Computed values

Within DFT (r2SCAN), BaSrGaNbO6 (R-3m) (2 + 2 superlattice) (remark: doubtful) is found to have an electron band mass of 1.46 m₀. NbIrSi (#216) was studied in DFT-PBEsol, where its electron band mass equals 0.20 m₀. ordered Mg0.25Hg0.25Cd0.5Se (#17) (superlattice period 2 + 2) was studied in BLYP, where its electron band mass equals 0.06 m₀. ordered Si0.5Ge0.5O2 (#17) (superlattice period 2 + 2) was studied in LAK, where its electron band mass equals 0.53 m₀. Within DFT (r2SCAN), Si4N4SO (Cm) is found to have an electron band mass of 0.76 m₀. Within LAK, ordered KSn0.5Ge0.5As0.5Sb0.25P0.25 (#8) (superlattice period 1 + 1) is found to have an electron band mass of 0.22 m₀. CsRbHfF4Br2 (Cm) (1 + 1 superlattice) was studied in DFT-PBEsol, where its electron band mass equals 1.37 m₀. YLuAg2Te4 (P-3m1) (1 + 1 superlattice) was studied in DFT (r2SCAN), where its electron band mass equals 0.55 m₀. Y2TaNbO8 (P2/c) (2 + 2 superlattice) was studied in DFT-PBEsol, where its electron band mass equals 2.13 m₀. Within r²SCAN+D3(BJ)-ATM, CsRbH2Te2 (Pm) (1 + 1 superlattice) (remark: doubtful) is found to have an electron band mass of 0.69 m₀. Within DFT-PBEsol, KNaTe (P4/nmm) is found to have an electron band mass of 0.22 m₀. ordered K0.5Na0.5CuTe0.5Se0.5 (#164) (superlattice period 2 + 2) was studied in hybrid DFT (HSE06), where its electron band mass equals 0.16 m₀. Within hybrid DFT (HSE06), fergusonite lutetium orthoniobate (remark: doubtful) is found to have an electron band mass of 1.41 m₀. ordered ZnSe0.5S0.5 (#115) (superlattice period 3 + 3) was studied in r²SCAN+D3(BJ), where its electron band mass equals 0.16 m₀. NaScS2 (#156) was studied in DFT-PBEsol, where its electron band mass equals 0.78 m₀. Within DFT-PBEsol, CdZn5S6 (R3) is found to have an electron band mass of 0.16 m₀. Within DFT-PBEsol, CeSnO4 (#123) (superlattice period 1 + 1) is found to have an electron band mass of 0.27 m₀. Within DFT (r2SCAN), AgAuAl2S4 (#156) (superlattice period 3 + 3) is found to have an electron band mass of 0.50 m₀. Within DFT (r2SCAN), ordered In0.75Ga0.25Te0.25Se0.25S0.5 (#6) (superlattice period 1 + 1) is found to have an electron band mass of 0.36 m₀. Within DFT-PBEsol, SrSbO2Cl (#11) is found to have an electron band mass of 0.88 m₀. CsAlBiH (#156) was studied in HISS, where its electron band mass equals 0.10 m₀. Within r²SCAN+SOC, GdLuO3 (#156) (superlattice period 1 + 1) is found to have an electron band mass of 2.63 m₀. ZnCd5Se2Te4 (#156) was studied in vdW-DF-C09, where its electron band mass equals 0.05 m₀. Within DFT-PBEsol, CsSnI3 (R3m) (remark: doubtful: the k-mesh, or the interpolation on it, may be too coarse) is found to have an electron band mass of 0.25 m₀. Within hybrid DFT (HSE06), ordered Rb0.5K0.5NbO3 (#38) (superlattice period 2 + 2) is found to have an electron band mass of 0.58 m₀. MgZn3Hg2TeSSe4 (#8) (superlattice period 2 + 2) was studied in DFT (r2SCAN), where its electron band mass equals 0.10 m₀. SnPbBiSbO4Cl2 (Cm) (2 + 2 superlattice) was studied in DFT (r2SCAN), where its electron band mass equals 0.39 m₀. B1 strontium monoxide was studied in MVS, where its electron band mass equals 0.51 m₀. When it is measured, the electron mass is 0.77 m_e (polaron, Hall mobility). chalcopyrite-type zinc silicon diphosphide was studied in DFT (r2SCAN), where its electron band mass equals 0.35 m₀. In experiments on it, the electron mass is 0.4 m_e (single crystal). Within DFT-PBEsol, SrCeN2 (#166) is found to have an electron band mass of 0.75 m₀. Within MS2, SrY2Se2S2 (P2/m) (1 + 1 superlattice) is found to have an electron band mass of 0.45 m₀. Within DFT-PBEsol, ordered Al0.5Ga0.5N (#156) (superlattice period 1 + 1) is found to have an electron band mass of 0.23 m₀.